DFT results

At the rev-vdW-DF2 on r2SCAN+rVV10 geometries level, the reaction Si-O + HF → Si-F + H-O of one molecule with one Si-O bond in normal-density amorphous SiO2 generated by bond switching (at one 1.61 Å bond picked as typical, with the attacked Si bonded to 4 O, and the leaving O to 2 Si at an angle of 141° to the bond) (remark: barely checked against measurements; the glass is a bond-switching model; probably about 0.2 eV too low, to judge by coupled cluster on molecules; the highest of 2 saddles) shows a TS energy (relative to the isolated molecule and bare glass) of 1.17 eV and a reaction barrier measured from the molecule's most stable state beside the bond of 1.42 eV. At the r2SCAN+rVV10 level, the reaction [C4H10O3Si]H* + MoO2Cl2 → [C4H10O3Si]MoO2Cl* + HCl at a full inhibitor layer of butyltrihydroxysilane (bound by Si(nBu)(OH)3 + OH* → SiC4H11O3* + H2O; 3.6 per nm²), less one molecule per cell, on amorphous Al2O3 with 7.2 OH per nm² (1.11 nm² cell) (remark: not checked against measurements; an unconfirmed saddle; one patch of a glass that a learned potential made; the reference layer relaxed to a lower form; the slab has a lower form) shows an ETS relative to the separated reactants of -0.01 eV and an activation energy from the adsorbed state of 0.94 eV. At the rev-vdW-DF2//r2SCAN+rVV10 level, the reaction [C5H7O2]* + HfI4 → I* + [C5H7O2]HfI3* at a full inhibitor layer of acetylacetone (enol) (bound by Hacac → C5H7O2* + ½ H2; 2.7 per nm²) on bare W(110) (1.48 nm² cell) (remark: not checked against measurements) shows an ETS relative to the separated reactants of 1.08 eV, an activation energy from the adsorbed state of 1.55 eV and an energy of the adsorbed products relative to the separated reactants of -0.15 eV. According to ωB97M-V//r2SCAN+rVV10, the reaction O-H* + HfCp(NMe2)3 → O-Hf(C5H5)(NMe2)2* + HNMe2 (HfCp(NMe2)3 = (cyclopentadienyl)tris(dimethylamido)hafnium) at a full inhibitor layer of (dimethylamino)trimethylsilane (bound by SiMe3(NMe2) + H* → SiC3H9* + C2H7N; 2.5 per nm²), less one molecule per cell, on amorphous HfO2 with 6.7 OH per nm² (1.19 nm² cell) (remark: not checked against measurements; one patch of a glass that a learned potential made) has an ETS relative to the separated reactants of -0.62 eV, an activation energy from the adsorbed state of 0.67 eV, an inhibitor-induced shift in transition-state energy (inhibited minus uninhibited surface, each at its best site) of 1.19 eV, an energy of the adsorbed products relative to the separated reactants of -0.80 eV and an E(separated products) − E(separated reactants) of -0.89 eV. At the rev-vdW-DF2//r2SCAN+rVV10 level, the reaction [CH3O3S]* + MoO2Cl2 → Cl* + [CH3O3S]MoO2Cl* at a full inhibitor layer of methanesulfonic acid (bound by MeSO3H → CH3SO3* + ½ H2; 5.9 per nm²) on Mo (110), bare (1.54 nm² cell) (remark: not checked against measurements; the top may be a constrained point on the way into the layer) shows an ETS relative to the separated reactants of 1.17 eV and an activation energy from the adsorbed state of 1.95 eV. At the r2SCAN+rVV10 level, the reaction [C6H13S]* + Ru(tmm)(CO)3 → [C6H13S]Ru(tmm)(CO)2* + CO (Ru(tmm)(CO)3 = tricarbonyl(trimethylenemethane)ruthenium) at a full inhibitor layer of hexanethiol (bound by HexSH → C6H13S* + ½ H2; 5.6 per nm²), less one molecule per cell, on TiN (100), bare (1.78 nm² cell) (remark: not checked against measurements; a higher saddle may lie on the way; an unconfirmed saddle; other bonds change too) shows an ETS relative to the separated reactants of 2.40 eV. According to optB88-vdW//r2SCAN+rVV10, the reaction HfCl4 → HfCl3* + Cl* at a full inhibitor layer of butylphosphonic acid (bound by BuPO3H2 → PC4H10O3* + ½ H2; 5.7 per nm²), less one molecule per cell, on Ru (0001), bare (1.57 nm² cell) (remark: not checked against measurements; the inhibitors move aside, over an unknown barrier; the reference layer relaxed to a lower form; the top may be a constrained point on the way into the layer) has an ETS relative to the separated reactants of 1.59 eV and an inhibitor-induced shift in transition-state energy (inhibited minus uninhibited surface, each at its best site) of 3.84 eV. At the ωB97M-V//r2SCAN+rVV10 level, the reaction [C2H3O2]* + Ru(EtCp)(NC4H4) → EtCp* + [C2H3O2]Ru(NC4H4) (Ru(EtCp)(NC4H4) = (ethylcyclopentadienyl)(pyrrolyl)ruthenium) at a full inhibitor layer of acetic acid (bound by AcOH + NH2* → C2H3O2* + NH3; 4.3 per nm²), less one molecule per cell, on amorphous Si3N4 surface with 4.3 NH2 nm⁻² and 4.3 NH nm⁻² (1.16 nm² cell) (remark: not checked against measurements; from a constrained structure, not a true saddle; its edge-sharing tetrahedra may be unusually reactive; one patch of a glass that a learned potential made; the slab has a lower form) shows an ETS relative to the separated reactants of 4.18 eV and an activation energy from the adsorbed state of 5.38 eV.